DFT results

Calculations on AgSbS16F6 (C2/c) (at 0.5 GPa) with DD-r²SCANH yield a calculated E_g^dir of 4.477 eV.